DFT results

crystal  space group  method  result  measured
HfIr₉Ti₂  P3̄m1  r2SCAN  volumetric mass density 18.89 g/cm3; mean NN distance 2.724 Å; lattice parameter along the a axis 5.498 Å; lattice constant c 6.729 Å; average bond length from Ti to its 12 closest atoms 2.740 Å; average bond length from Hf to its 12 closest atoms 2.765 Å  -
CaSSeSn  Pmm2  PBEsol  volumetric mass density 4.545 g/cm3; mean NN distance 2.857 Å; lattice parameter along the a axis 4.108 Å; unit-cell parameter b 5.818 Å; lattice constant c 4.124 Å; average distance from the Ca site to its 6 nearest neighbors 2.910 Å  -
Cu₃LaO₆Y₂  C2/m  HSE06  volumetric mass density 5.151 g/cm3; mean NN distance 1.949 Å; lattice parameter along the a axis 6.275 Å; unit-cell parameter b 10.87 Å; lattice constant c 6.076 Å; lattice parameter β (conventional cell) 110.1 degrees  -
Au₃Fe  Pmmn  PBEsol  volumetric mass density 16.91 g/cm3; mean NN distance 2.755 Å; lattice parameter along the a axis 4.644 Å; unit-cell parameter b 5.688 Å; lattice constant c 4.809 Å; average distance from the Fe site to its 12 nearest neighbors 2.816 Å  -
BaK₂MoO₈W  R3m  HSE06  volumetric mass density 4.497 g/cm3; mean NN distance 1.980 Å; lattice parameter along the a axis 6.108 Å; lattice constant c 21.37 Å; average bond length from Mo to its 4 closest atoms 1.757 Å; average bond length from W to its 4 closest atoms 1.772 Å  -
BiNbO₄  I4₁/a  HSE06  volumetric mass density 7.583 g/cm3; mean NN distance 1.955 Å; lattice parameter along the a axis 5.312 Å; lattice constant c 11.36 Å; average distance from the Bi site to its 8 nearest neighbors 2.448 Å  BiNbO4 (phase not stated): density 7.297 g/cm³ (from XRD lattice parameters)
Br₆LuRb₃  R3̄  r2SCAN  volumetric mass density 3.756 g/cm3; mean NN distance 2.953 Å; lattice parameter along the a axis 8.497 Å; lattice constant c 19.32 Å; average distance from the Lu site to its 6 nearest neighbors 2.749 Å  -
ordered Cs₁.₅Rb₀.₅AuAs₀.₅P₀.₅  Pm  r2SCAN  volumetric mass density 5.794 g/cm3; mean NN distance 3.035 Å; lattice parameter along the a axis 6.556 Å; unit-cell parameter b 6.694 Å; lattice constant c 6.819 Å; lattice parameter β (conventional cell) 109.5 degrees  -